Computed values

Cs10Te4Se [I4/m] by r2SCAN+rVV10 -> calculated Eg^dir (with SOC) 2.04 eV
ZnTeO4 [Pnc2] by r2SCAN -> electron effective mass for density of states calculations 0.28 m₀, conduction band effective density of states Nc at room temperature 3.8e+18 cm^-3, gap to the next-higher conduction band 3.70 eV, effective mass (holes) 1.6 m₀, density-of-states mass md* for holes 3.5 m₀, effective valence band density of states (300 K) 1.7e+20 cm^-3
SrAg8Al4 [I4/mmm] by r2SCAN -> Ag 4d orbital occupancy per atom 9.8, occupied Ag 4d band centre relative to EF -5.29 eV, Al 3p orbital occupancy per atom 2.8, occupied Al 3p band centre relative to EF -3.33 eV
CsH4I3 [C2/m] by r2SCAN+rVV10 -> E_f -0.45 eV per atom